r2SCAN meta-GGA gives an O atom (bonded to 1 In, 2 Ga and 1 Zn; 3.16 Å from the defect) at an O vacancy (charge +2; the missing O was bonded to 2 In and 1 Ga; nearest metals Ga at 2.2 Å, In at 2.5 Å, In at 2.6 Å, Ga at 3.1 Å and In at 3.4 Å) in a-In–Ga–Zn–O with cation ratio In:Ga:Zn = 1:4:1 (remark: such values missed their lab check; a learned potential made the glass; the sign means little, as η is near 1) a ¹⁷O quadrupolar coupling constant C_Q of -2.59 MHz and an electric field gradient asymmetry parameter of 0.94.
LAK on r²SCAN geometries gives an O atom (bonded to 3 In and 1 Zn; 3.48 Å from the defect) at interstitial H (charge +1; as a hydroxyl; nearest metals Ga at 2.3 Å, Zn at 2.6 Å, In at 2.6 Å, Zn at 3.1 Å and Zn at 3.4 Å) in amorphous InGaZnO₄ with a low mass density of 5.24 g cm⁻³ (remark: such values missed their lab check; a learned potential made the glass) a ¹⁷O quadrupolar coupling constant C_Q of -1.62 MHz.
HSE06 on r²SCAN geometries predicts that an O atom (bonded to 4 In; 3.57 Å from the defect) at interstitial H (charge -1; as H on metal; nearest metals In at 1.9 Å, In at 2.0 Å, In at 2.2 Å, In at 3.2 Å and Zn at 3.3 Å) in amorphous In-Zn-O with In:Zn = 5:1 (remark: such values missed their lab check; a learned potential made the glass; usually not the lowest form at this charge) has a ¹⁷O quadrupolar coupling constant C_Q of 2.75 MHz.
LAK on r²SCAN geometries predicts that an O atom (bonded to 3 In and 1 Zn; 2.90 Å from the defect) at an O vacancy (charge 0; the missing O was bonded to 2 In and 2 Zn; nearest metals In at 1.8 Å, Zn at 2.0 Å, Zn at 2.1 Å, In at 2.4 Å and Zn at 3.2 Å) in a-In–Ga–Zn–O with cation ratio In:Ga:Zn = 3:1:1 (remark: such values missed their lab check; a learned potential made the glass) has a ¹⁷O quadrupolar coupling constant C_Q of 1.86 MHz.
HSE06 on r²SCAN geometries gives an O atom (bonded to 3 Ga; 3.60 Å from the defect) at an O vacancy (charge 0; the missing O was bonded to 3 Ga; nearest metals Ga at 1.3 Å, Ga at 1.8 Å, Ga at 1.9 Å, Ga at 3.2 Å and Ga at 3.4 Å) in Ga₂O₃ in the amorphous phase (remark: such values missed their lab check; a learned potential made the glass; includes a lasting rearrangement of the glass) a ¹⁷O quadrupolar coupling constant C_Q of 6.15 MHz.
r2SCAN meta-GGA gives an O atom (bonded to 2 In and 1 Ga; 2.52 Å from the defect) at interstitial H (charge -1; as H on metal; nearest metals In at 1.9 Å, In at 2.0 Å, Ga at 2.8 Å, Ga at 3.2 Å and In at 3.4 Å) in amorphous In-Ga oxide (In:Ga = 3:1) (remark: such values missed their lab check; a learned potential made the glass; usually not the lowest form at this charge) a ¹⁷O quadrupolar coupling constant C_Q of 5.09 MHz and an electric field gradient asymmetry parameter of 0.52.
HSE06 on r²SCAN geometries predicts that an O atom (bonded to 1 In and 2 Zn; 2.87 Å from the defect) at an O vacancy (charge +2; the missing O was bonded to 3 In and 1 Zn; nearest metals In at 2.1 Å, Zn at 2.5 Å, In at 2.6 Å, In at 2.6 Å and In at 3.5 Å) in amorphous In-Zn-O with In:Zn = 1:1 (remark: such values missed their lab check; a learned potential made the glass; includes a lasting rearrangement of the glass; the sign means little, as η is near 1) has a ¹⁷O quadrupolar coupling constant C_Q of 4.46 MHz.
r2SCAN meta-GGA predicts that an O atom (bonded to 2 In and 1 Ga; 2.86 Å from the defect) at interstitial H (charge -1; as H on metal; nearest metals In at 1.8 Å, In at 2.1 Å, Ga at 2.9 Å, In at 3.6 Å and In at 3.7 Å) in a-In–Ga–Zn–O with cation ratio In:Ga:Zn = 10:1:1 (remark: such values missed their lab check; a learned potential made the glass; usually not the lowest form at this charge) has a ¹⁷O quadrupolar coupling constant C_Q of -3.76 MHz and an electric field gradient asymmetry parameter of 0.80.
r2SCAN meta-GGA predicts that an O atom (bonded to 1 In, 1 Ga and 1 Zn; 3.28 Å from the defect) at an O vacancy holding one H (charge +1; as H on metal; the missing O was bonded to 3 In and 1 Ga; nearest metals Ga at 1.8 Å, In at 2.4 Å, In at 2.5 Å, In at 2.5 Å and Ga at 3.6 Å) in a-In–Ga–Zn–O with cation ratio In:Ga:Zn = 2:1:2 (remark: such values missed their lab check; a learned potential made the glass) has a ¹⁷O quadrupolar coupling constant C_Q of 4.38 MHz and an electric field gradient asymmetry parameter of 0.13.
r2SCAN meta-GGA gives an O atom (bonded to 3 In; 3.38 Å from the defect) at interstitial H (charge -1; as H on metal; nearest metals In at 1.9 Å, In at 2.1 Å, In at 2.9 Å, In at 3.0 Å and Zn at 3.4 Å) in a-In–Ga–Zn–O with cation ratio In:Ga:Zn = 4:1:1 (remark: such values missed their lab check; a learned potential made the glass; usually not the lowest form at this charge) a ¹⁷O quadrupolar coupling constant C_Q of 3.34 MHz and an electric field gradient asymmetry parameter of 0.67.
r2SCAN meta-GGA predicts that an O atom (bonded to 1 In and 3 Zn; 3.59 Å from the defect) at an O vacancy holding one H (charge -1; as H on metal; the missing O was bonded to 4 Zn; nearest metals Zn at 1.8 Å, Zn at 1.9 Å, Zn at 2.1 Å, Zn at 2.7 Å and Zn at 3.1 Å) in amorphous In-Zn-O with In:Zn = 1:5 (remark: such values missed their lab check; a learned potential made the glass; it may ionize in a larger cell; metals trap two of the electrons, and in HSE06 such forms are almost never as stable as charge +1) has a ¹⁷O quadrupolar coupling constant C_Q of -2.95 MHz and an electric field gradient asymmetry parameter of 0.54.
r2SCAN meta-GGA gives an O atom (bonded to 1 In and 2 Ga at 1.83 to 2.17 Å) in amorphous In-Ga-O with In:Ga = 2:1 (defect-free, melt-quenched sample 1) (remark: such values missed their lab check; a learned potential made the glass) a ¹⁷O quadrupolar coupling constant C_Q of 5.87 MHz and an electric field gradient asymmetry parameter of 0.66.
LAK on r²SCAN geometries predicts that an O atom (bonded to 2 Ga and 1 Zn at 1.84 to 2.11 Å) in amorphous Ga-Zn oxide (Ga:Zn = 5:1) (defect-free, quenched sample 2) (remark: such values missed their lab check; a learned potential made the glass) has a ¹⁷O quadrupolar coupling constant C_Q of 4.75 MHz.
LAK on r²SCAN geometries predicts that an O atom (bonded to 1 Ga and 2 Zn; 3.25 Å from the defect) at an O vacancy holding two H (charge +2; as one H on metal and a hydroxyl; the missing O was bonded to 2 In and 2 Zn; nearest metals Zn at 1.8 Å, In at 2.1 Å, In at 2.4 Å, Zn at 3.0 Å and Ga at 3.4 Å) in a-In–Ga–Zn–O with cation ratio In:Ga:Zn = 1:1:2 (remark: such values missed their lab check; a learned potential made the glass) has a ¹⁷O quadrupolar coupling constant C_Q of 3.09 MHz.
HSE06 on r²SCAN geometries predicts that an O atom (bonded to 2 In and 2 Ga; to 2 In and 1 Ga without the defect; 3.24 Å from the defect) at an O vacancy holding one H (charge -1; as H on metal; the missing O was bonded to 2 In and 1 Ga; nearest metals In at 1.9 Å, In at 2.1 Å, Ga at 2.9 Å, In at 3.1 Å and Ga at 3.2 Å) in a-In–Ga–Zn–O with cation ratio In:Ga:Zn = 4:2:3 (remark: such values missed their lab check; a learned potential made the glass; it may ionize in a larger cell; metals trap two of the electrons, and in HSE06 such forms are almost never as stable as charge +1; includes a lasting rearrangement of the glass) has a ¹⁷O quadrupolar coupling constant C_Q of 1.99 MHz.
LAK on r²SCAN geometries gives an O atom (bonded to 1 In and 3 Zn at 1.91 to 2.13 Å) in a-In–Ga–Zn–O with cation ratio In:Ga:Zn = 1:1:4 (defect-free, melt-quenched sample 4) (remark: such values missed their lab check; a learned potential made the glass) a ¹⁷O quadrupolar coupling constant C_Q of 2.85 MHz.
LAK on r²SCAN geometries gives an O atom (bonded to 2 Ga and 1 Zn at 1.82 to 2.08 Å) in a-In–Ga–Zn–O with cation ratio In:Ga:Zn = 1:3:2 (defect-free, melt-quenched sample 1) (remark: such values missed their lab check; a learned potential made the glass) a ¹⁷O quadrupolar coupling constant C_Q of 4.31 MHz.
HSE06 on r²SCAN geometries gives an O atom (bonded to 4 In; 2.54 Å from the defect) at interstitial H (charge +1; as a hydroxyl; nearest metals Ga at 2.4 Å, In at 2.6 Å, In at 2.7 Å, In at 2.9 Å and In at 3.0 Å) in amorphous In-Ga-Zn oxide (In:Ga:Zn = 1:2:1) (remark: such values missed their lab check; a learned potential made the glass) a ¹⁷O quadrupolar coupling constant C_Q of 1.99 MHz.
HSE06 on r²SCAN geometries gives an O atom (bonded to 1 In and 3 Zn; to 1 In and 4 Zn without the defect; 3.40 Å from the defect) at interstitial H (charge +1; as a hydroxyl; nearest metals Zn at 2.3 Å, Zn at 2.3 Å, Zn at 2.5 Å, Zn at 2.5 Å and In at 2.6 Å) in amorphous In-Zn oxide (In:Zn = 1:3) (remark: such values missed their lab check; a learned potential made the glass) a ¹⁷O quadrupolar coupling constant C_Q of -2.45 MHz.
r2SCAN meta-GGA predicts that an O atom (bonded to 1 Ga and 3 Zn; 2.73 Å from the defect) at an O vacancy holding two H (charge +2; as one H on metal and a hydroxyl; the missing O was bonded to 2 In and 1 Ga; nearest metals Ga at 1.7 Å, In at 2.1 Å, Zn at 3.2 Å, In at 3.3 Å and Zn at 3.4 Å) in amorphous In-Ga-Zn oxide (In:Ga:Zn = 5:1:6) (remark: such values missed their lab check; a learned potential made the glass) has a ¹⁷O quadrupolar coupling constant C_Q of 4.30 MHz and an electric field gradient asymmetry parameter of 0.51.
r2SCAN meta-GGA gives an O atom (bonded to 2 Ga and 2 Zn; 3.71 Å from the defect) at an O vacancy (charge +2; the missing O was bonded to 1 Ga and 2 Zn; nearest metals Zn at 2.5 Å, Zn at 2.5 Å, Ga at 2.9 Å, Ga at 3.1 Å and Ga at 3.4 Å) in amorphous Ga-Zn-O with Ga:Zn = 1:2 (remark: such values missed their lab check; a learned potential made the glass; includes a lasting rearrangement of the glass; the sign means little, as η is near 1) a ¹⁷O quadrupolar coupling constant C_Q of -2.74 MHz and an electric field gradient asymmetry parameter of 0.98.
LAK on r²SCAN geometries predicts that an O atom (bonded to 1 In, 2 Ga and 1 Zn at 1.83 to 2.32 Å) in a-In–Ga–Zn–O with cation ratio In:Ga:Zn = 5:1:3 (defect-free, melt-quenched sample 1) (remark: such values missed their lab check; a learned potential made the glass) has a ¹⁷O quadrupolar coupling constant C_Q of 2.78 MHz.
LAK on r²SCAN geometries predicts that an O atom (bonded to 2 Ga and 1 Zn; 2.70 Å from the defect) at an O vacancy holding two H (charge +2; as one H on metal and a hydroxyl; the missing O was bonded to 1 In and 2 Ga; nearest metals Ga at 2.0 Å, In at 2.0 Å, Ga at 2.5 Å, Zn at 3.5 Å and Ga at 3.5 Å) in a-In–Ga–Zn–O with cation ratio In:Ga:Zn = 2:3:1 (remark: such values missed their lab check; a learned potential made the glass) has a ¹⁷O quadrupolar coupling constant C_Q of 4.47 MHz.
r²SCAN with semicore states gives an O atom (bonded to 3 In at 2.07 to 2.18 Å) in a-In–Ga–Zn–O with cation ratio In:Ga:Zn = 2:1:1 (defect-free, melt-quenched sample 1) (remark: such values missed their lab check; a learned potential made the glass) a ¹⁷O quadrupolar coupling constant C_Q of 4.55 MHz.
HSE06 on r²SCAN geometries predicts that an O atom (bonded to 4 In; 2.81 Å from the defect) at an O vacancy (charge 0; the missing O was bonded to 3 In; nearest metals In at 1.7 Å, In at 2.1 Å, In at 2.3 Å, In at 3.3 Å and In at 4.0 Å) in In₂O₃ in the amorphous phase (remark: such values missed their lab check; a learned potential made the glass; the structure isn't a minimum in HSE06; it may ionize in a larger cell; the sign means little, as η is near 1) has a ¹⁷O quadrupolar coupling constant C_Q of -4.23 MHz.
HSE06 on r²SCAN geometries predicts that an O atom (bonded to 1 In and 2 Zn; 3.07 Å from the defect) at an O vacancy holding one H (charge +1; as H on metal; the missing O was bonded to 1 In, 1 Ga and 2 Zn; nearest metals Zn at 2.0 Å, Zn at 2.0 Å, In at 2.5 Å, Ga at 2.9 Å and Ga at 3.2 Å) in a-In–Ga–Zn–O with cation ratio In:Ga:Zn = 3:1:2 (remark: such values missed their lab check; a learned potential made the glass; the sign means little, as η is near 1) has a ¹⁷O quadrupolar coupling constant C_Q of 4.62 MHz.